When trigonal Cl6Na3Tb (P-3c1) is calculated with r2SCAN+rVV10, the formation energy is -2.4 eV/atom.